Calculated properties

| Compound | Case | Functional | Remark | Result |
|---|---|---|---|---|
| In₂O₃ in the amorphous phase | In atom (neighbours O at 2.13, 2.13, 2.18, 2.19, 2.20 and 2.29 Å; nearest metal In at 3.08 Å), quenched structure 7, no defects | DFT-r2SCAN | not checked against measurements; a learned potential made the glass | initial-state In 1s core-level binding energy shift relative to the In average in the defect-free film 0.07 eV |
| amorphous In-Ga-Zn oxide (In:Ga:Zn = 3:1:2) | In atom (bonded to 6 O; 3.28 Å from the defect) at an O vacancy with one H 2.3 Å away (charge -1; as H on metal; the missing O was bonded to 3 In and 1 Ga; the metals nearest to the vacant site are Ga at 1.8 Å, In at 2.1 Å, In at 2.3 Å, In at 2.7 Å and Zn at 3.0 Å) | DFT-r2SCAN | not checked against measurements; a learned potential made the glass; the structure isn't a minimum in HSE06; it may ionize in a larger cell; metals trap two of the electrons, and in HSE06 such forms are almost never as stable as charge +1; without the cell's charged background, about 0.2 eV higher per unit of positive charge; with the core hole its sign may differ | initial-state In 1s core-level binding energy shift relative to the In average in the defect-free film 0.01 eV; initial-state contribution to the In 1s binding energy shift, referenced to the same atom with no defect present -0.06 eV |
| amorphous In-Ga-Zn oxide (In:Ga:Zn = 10:1:1) | In atom (bonded to 6 O; 3.32 Å from the defect) at interstitial H (charge +1; as a hydroxyl; nearest metals In at 2.6 Å, Ga at 2.7 Å, In at 2.7 Å, In at 3.3 Å and In at 3.4 Å) | DFT-r2SCAN | not checked against measurements; a learned potential made the glass; includes a lasting rearrangement of the glass; without the cell's charged background, about 0.2 eV higher per unit of positive charge; with the core hole its sign may differ | initial-state In 1s core-level binding energy shift relative to the In average in the defect-free film 0.17 eV; initial-state contribution to the In 1s binding energy shift, referenced to the same atom with no defect present 0.12 eV |
| non-crystalline In–Ga–Zn oxide with [In]:[Ga]:[Zn] = 2:3:1 | In atom (bonded to 6 O; 3.87 Å from the defect) at an O vacancy (charge +2; the missing O was bonded to 1 In and 2 Ga; nearest metals Ga at 1.9 Å, Ga at 2.3 Å, In at 2.5 Å, In at 3.0 Å and Ga at 3.2 Å) | DFT-r2SCAN | not checked against measurements; a learned potential made the glass; without the cell's charged background, about 0.2 eV higher per unit of positive charge; with the core hole its sign may differ | initial-state In 1s core-level binding energy shift relative to the In average in the defect-free film 0.38 eV; initial-state contribution to the In 1s binding energy shift, referenced to the same atom with no defect present 0.34 eV |
| non-crystalline In–Ga–Zn oxide with [In]:[Ga]:[Zn] = 3:1:1 | In atom (bonded to 4 O; to 5 O without the defect; 2.32 Å from the defect) at an O vacancy (charge 0; the missing O was bonded to 4 In; nearest metals In at 1.8 Å, In at 1.9 Å, In at 2.3 Å, In at 2.8 Å and Zn at 3.8 Å) | DFT-r2SCAN | not checked against measurements; a learned potential made the glass; the structure isn't a minimum in HSE06; includes a lasting rearrangement of the glass; with the core hole its sign may differ | initial-state In 1s core-level binding energy shift relative to the In average in the defect-free film 0.24 eV; initial-state contribution to the In 1s binding energy shift, referenced to the same atom with no defect present -0.07 eV |
| non-crystalline In–Ga–Zn oxide with [In]:[Ga]:[Zn] = 3:2:1 | In atom (bonded to 5 O; to 6 O without the defect; 2.97 Å from the defect) at an O vacancy with two H 2.1 and 4.1 Å away (charge +2; as one H on metal and a hydroxyl; the missing O was bonded to 1 In and 2 Ga; the metals nearest to the vacant site are Ga at 2.4 Å, In at 2.5 Å, Ga at 2.6 Å, In at 3.2 Å and In at 3.3 Å) | DFT-r2SCAN | not checked against measurements; a learned potential made the glass; without the cell's charged background, about 0.2 eV higher per unit of positive charge; with the core hole its sign may differ | initial-state In 1s core-level binding energy shift relative to the In average in the defect-free film 0.66 eV; initial-state contribution to the In 1s binding energy shift, referenced to the same atom with no defect present 0.48 eV |
| non-crystalline In–Ga–Zn oxide with [In]:[Ga]:[Zn] = 5:1:3 | In atom (bonded to 5 O; to 6 O without the defect; 2.45 Å from the defect) at interstitial H (charge +1; as a hydroxyl; nearest metals In at 2.5 Å, Ga at 2.5 Å, Zn at 2.9 Å, In at 2.9 Å and In at 3.1 Å) | DFT-r2SCAN | not checked against measurements; a learned potential made the glass; includes a lasting rearrangement of the glass; without the cell's charged background, about 0.2 eV higher per unit of positive charge; with the core hole its sign may differ | initial-state In 1s core-level binding energy shift relative to the In average in the defect-free film 0.37 eV; initial-state contribution to the In 1s binding energy shift, referenced to the same atom with no defect present -0.08 eV |
| non-crystalline In-Zn oxide of metal composition In:Zn = 2:1 | In atom (neighbours O at 2.03, 2.07, 2.15, 2.22 and 2.37 Å; nearest metal In at 3.24 Å; 2.33 Å from the defect) at an O vacancy (charge +2; the missing O was bonded to 3 In; nearest metals In at 2.3 Å, In at 2.7 Å, In at 2.8 Å, Zn at 2.9 Å and Zn at 3.0 Å) | DFT-r2SCAN | not checked against measurements; a learned potential made the glass; includes a lasting rearrangement of the glass; without the cell's charged background, about 0.2 eV higher per unit of positive charge; with the core hole its sign may differ | initial-state In 1s core-level binding energy shift relative to the In average in the defect-free film 0.30 eV; initial-state contribution to the In 1s binding energy shift, referenced to the same atom with no defect present 0.60 eV |
| a-InGaZnO₄ model prepared by cooling at 3 K/ps | In atom (bonded to 6 O; 3.08 Å from the defect) at an O vacancy with one H 2.2 Å away (charge -1; as H on metal; the missing O was bonded to 1 In, 1 Ga and 2 Zn; the metals nearest to the vacant site are Ga at 1.7 Å, Zn at 1.8 Å, Zn at 2.3 Å, In at 2.4 Å and Zn at 2.9 Å) | DFT-r2SCAN | not checked against measurements; a learned potential made the glass; metals trap two of the electrons, and in HSE06 such forms are almost never as stable as charge +1; without the cell's charged background, about 0.2 eV higher per unit of positive charge; with the core hole its sign may differ | initial-state In 1s core-level binding energy shift relative to the In average in the defect-free film -0.19 eV; initial-state contribution to the In 1s binding energy shift, referenced to the same atom with no defect present 0.08 eV |
| amorphous In-Ga oxide (In:Ga = 3:1) | In atom (bonded to 6 O; 2.65 Å from the defect) at interstitial H (charge +1; as a hydroxyl; nearest metals In at 2.5 Å, In at 2.7 Å, In at 2.9 Å, In at 3.2 Å and In at 3.3 Å) | DFT-r2SCAN | not checked against measurements; a learned potential made the glass; without the cell's charged background, about 0.2 eV higher per unit of positive charge; with the core hole its sign may differ | initial-state In 1s core-level binding energy shift relative to the In average in the defect-free film 0.12 eV; initial-state contribution to the In 1s binding energy shift, referenced to the same atom with no defect present -0.05 eV |
| non-crystalline In–Ga–Zn oxide with [In]:[Ga]:[Zn] = 1:1:2 | In atom (bonded to 5 O; 3.85 Å from the defect) at an O vacancy (charge 0; the missing O was bonded to 1 In and 2 Zn; nearest metals Zn at 1.6 Å, Zn at 1.6 Å, In at 2.1 Å, Zn at 2.8 Å and In at 3.0 Å) | DFT-r2SCAN | not checked against measurements; a learned potential made the glass; with the core hole its sign may differ | initial-state In 1s core-level binding energy shift relative to the In average in the defect-free film -0.03 eV; initial-state contribution to the In 1s binding energy shift, referenced to the same atom with no defect present 0.02 eV |
| amorphous In-Ga-Zn oxide (In:Ga:Zn = 2:1:1) | In atom (bonded to 5 O; 3.89 Å from the defect) at an O vacancy holding two H (charge 0; as two H on metals; the missing O was bonded to 1 In, 2 Ga and 1 Zn; nearest metals Ga at 1.7 Å, Zn at 1.8 Å, In at 2.2 Å, Ga at 3.1 Å and In at 3.7 Å) | DFT-r2SCAN | not checked against measurements; a learned potential made the glass; with the core hole its sign may differ | initial-state In 1s core-level binding energy shift relative to the In average in the defect-free film 0.23 eV; initial-state contribution to the In 1s binding energy shift, referenced to the same atom with no defect present -0.17 eV |
| amorphous In-Ga-Zn oxide (In:Ga:Zn = 2:1:2) | In atom (bonded to 5 O; to 4 O without the defect; 3.21 Å from the defect) at an O vacancy (charge +2; the missing O was bonded to 3 In and 1 Zn; nearest metals Zn at 2.0 Å, In at 2.2 Å, In at 2.6 Å, Zn at 2.8 Å and In at 3.2 Å) | DFT-r2SCAN | not checked against measurements; a learned potential made the glass; without the cell's charged background, about 0.2 eV higher per unit of positive charge; with the core hole its sign may differ | initial-state In 1s core-level binding energy shift relative to the In average in the defect-free film 0.09 eV; initial-state contribution to the In 1s binding energy shift, referenced to the same atom with no defect present 0.07 eV |
| non-crystalline In-Zn oxide of metal composition In:Zn = 1:1 | In atom (bonded to 4 O; to 6 O without the defect; 1.88 Å from the defect) at an O vacancy with one H 2.2 Å away (charge -1; as H on metal; the missing O was bonded to 2 In and 1 Zn; the metals nearest to the vacant site are Zn at 1.7 Å, In at 1.7 Å, In at 1.9 Å, Zn at 3.1 Å and Zn at 3.5 Å) | DFT-r2SCAN | not checked against measurements; a learned potential made the glass; it may ionize in a larger cell; metals trap two of the electrons, and in HSE06 such forms are almost never as stable as charge +1; without the cell's charged background, about 0.2 eV higher per unit of positive charge; with the core hole its sign may differ | initial-state In 1s core-level binding energy shift relative to the In average in the defect-free film 0.33 eV; initial-state contribution to the In 1s binding energy shift, referenced to the same atom with no defect present 0.53 eV |
| non-crystalline In-Zn oxide of metal composition In:Zn = 1:3 | In atom (bonded to 6 O; 3.74 Å from the defect) at an O vacancy with one H 4.1 Å away (charge -1; as H on metal; the missing O was bonded to 1 In and 3 Zn; the metals nearest to the vacant site are In at 1.4 Å, Zn at 1.8 Å, Zn at 2.1 Å, Zn at 2.7 Å and Zn at 3.3 Å) | DFT-r2SCAN | not checked against measurements; a learned potential made the glass; it may ionize in a larger cell; metals trap two of the electrons, and in HSE06 such forms are almost never as stable as charge +1; without the cell's charged background, about 0.2 eV higher per unit of positive charge; with the core hole its sign may differ | initial-state In 1s core-level binding energy shift relative to the In average in the defect-free film 0.00 eV; initial-state contribution to the In 1s binding energy shift, referenced to the same atom with no defect present 0.14 eV |
| amorphous In-Ga oxide (In:Ga = 2:1) | In atom (bonded to 6 O; 3.57 Å from the defect) at an O vacancy (charge 0; the missing O was bonded to 4 In; nearest metals In at 1.6 Å, In at 2.2 Å, In at 2.2 Å, In at 2.6 Å and In at 3.6 Å) | DFT-r2SCAN | not checked against measurements; a learned potential made the glass; with the core hole its sign may differ | initial-state In 1s core-level binding energy shift relative to the In average in the defect-free film -0.31 eV; initial-state contribution to the In 1s binding energy shift, referenced to the same atom with no defect present 0.21 eV |
| non-crystalline In-Zn oxide of metal composition In:Zn = 1:2 | In atom (bonded to 5 O; 3.95 Å from the defect) at an O vacancy holding two H (charge +2; as one H on metal and a hydroxyl; the missing O was bonded to 2 In and 2 Zn; nearest metals In at 2.1 Å, Zn at 2.1 Å, Zn at 2.4 Å, In at 2.8 Å and Zn at 3.0 Å) | DFT-r2SCAN | not checked against measurements; a learned potential made the glass; without the cell's charged background, about 0.2 eV higher per unit of positive charge; with the core hole its sign may differ | initial-state In 1s core-level binding energy shift relative to the In average in the defect-free film -0.28 eV; initial-state contribution to the In 1s binding energy shift, referenced to the same atom with no defect present -0.01 eV |
| non-crystalline In–Ga–Zn oxide with [In]:[Ga]:[Zn] = 1:2:1 | In atom (bonded to 4 O; to 5 O without the defect; 3.40 Å from the defect) at an O vacancy (charge 0; the missing O was bonded to 1 In, 1 Ga and 1 Zn; nearest metals In at 1.3 Å, Ga at 1.7 Å, Zn at 3.2 Å, In at 3.4 Å and Zn at 3.5 Å) | DFT-r2SCAN | not checked against measurements; a learned potential made the glass; includes a lasting rearrangement of the glass; with the core hole its sign may differ | initial-state In 1s core-level binding energy shift relative to the In average in the defect-free film 0.17 eV; initial-state contribution to the In 1s binding energy shift, referenced to the same atom with no defect present 0.32 eV |
| non-crystalline In-Zn oxide of metal composition In:Zn = 5:1 | In atom (bonded to 6 O; 3.29 Å from the defect) at interstitial H (charge -1; as H on metal; nearest metals Zn at 1.8 Å, In at 2.0 Å, In at 3.3 Å, In at 3.3 Å and In at 3.4 Å) | DFT-r2SCAN | not checked against measurements; a learned potential made the glass; usually not the lowest form at this charge; without the cell's charged background, about 0.2 eV higher per unit of positive charge; with the core hole its sign may differ | initial-state In 1s core-level binding energy shift relative to the In average in the defect-free film 0.03 eV; initial-state contribution to the In 1s binding energy shift, referenced to the same atom with no defect present 0.07 eV |
| non-crystalline In–Ga–Zn oxide with [In]:[Ga]:[Zn] = 4:1:1 | In atom (neighbours O at 2.06, 2.18, 2.20, 2.20 and 2.55 Å; H at 1.87 Å; nearest metal In at 3.14 Å; 1.87 Å from the defect) at an O vacancy holding two H (charge 0; as two H on metals; the missing O was bonded to 4 In; nearest metals In at 2.1 Å, In at 2.2 Å, In at 2.3 Å, In at 2.4 Å and Ga at 3.2 Å) | DFT-r2SCAN | not checked against measurements; a learned potential made the glass; with the core hole its sign may differ | initial-state In 1s core-level binding energy shift relative to the In average in the defect-free film 0.34 eV; initial-state contribution to the In 1s binding energy shift, referenced to the same atom with no defect present 0.14 eV |
| amorphous In-Ga oxide (In:Ga = 1:1) | In atom (bonded to 5 O; 3.34 Å from the defect) at an O vacancy holding one H (charge +1; as H on metal; the missing O was bonded to 3 In and 1 Ga; nearest metals In at 2.5 Å, In at 2.5 Å, In at 2.7 Å, Ga at 2.7 Å and In at 3.0 Å) | DFT-r2SCAN | not checked against measurements; a learned potential made the glass; includes a lasting rearrangement of the glass; without the cell's charged background, about 0.2 eV higher per unit of positive charge; with the core hole its sign may differ | initial-state In 1s core-level binding energy shift relative to the In average in the defect-free film 0.27 eV; initial-state contribution to the In 1s binding energy shift, referenced to the same atom with no defect present 0.56 eV |
| non-crystalline In-Ga oxide of metal composition In:Ga = 1:2 | In atom (with a share of the trapped electrons; neighbours O at 2.10, 2.10 and 2.14 Å; nearest metal Ga at 2.54 Å; 4.96 Å from the defect) at interstitial H (charge -1; as a hydroxyl; nearest metals Ga at 2.4 Å, Ga at 2.4 Å, Ga at 2.5 Å, In at 2.6 Å and Ga at 3.1 Å) | DFT-r2SCAN | not checked against measurements; a learned potential made the glass; metals trap two of the electrons, and in HSE06 such forms are almost never as stable as charge +1; includes a lasting rearrangement of the glass; without the cell's charged background, about 0.2 eV higher per unit of positive charge; with the core hole its sign may differ | initial-state In 1s core-level binding energy shift relative to the In average in the defect-free film 0.10 eV; initial-state contribution to the In 1s binding energy shift, referenced to the same atom with no defect present 0.24 eV |
| amorphous In-Ga-Zn oxide (In:Ga:Zn = 1:4:1) | In atom (bonded to 4 O; 3.52 Å from the defect) at an O vacancy with one H 2.5 Å away (charge +1; as H on metal; the missing O was bonded to 3 Ga; the metals nearest to the vacant site are Ga at 1.8 Å, Ga at 2.2 Å, Ga at 2.3 Å, Zn at 2.8 Å and Ga at 3.1 Å) | DFT-r2SCAN | not checked against measurements; a learned potential made the glass; without the cell's charged background, about 0.2 eV higher per unit of positive charge; with the core hole its sign may differ | initial-state In 1s core-level binding energy shift relative to the In average in the defect-free film 0.29 eV; initial-state contribution to the In 1s binding energy shift, referenced to the same atom with no defect present -0.12 eV |
| non-crystalline In-Zn oxide of metal composition In:Zn = 1:5 | In atom (bonded to 5 O; 3.15 Å from the defect) at interstitial H (charge -1; as H on metal; nearest metals Zn at 1.6 Å, In at 1.9 Å, Zn at 2.2 Å, Zn at 3.1 Å and In at 3.2 Å) | DFT-r2SCAN | not checked against measurements; a learned potential made the glass; usually not the lowest form at this charge; includes a lasting rearrangement of the glass; without the cell's charged background, about 0.2 eV higher per unit of positive charge; with the core hole its sign may differ | initial-state In 1s core-level binding energy shift relative to the In average in the defect-free film 0.00 eV; initial-state contribution to the In 1s binding energy shift, referenced to the same atom with no defect present 0.08 eV |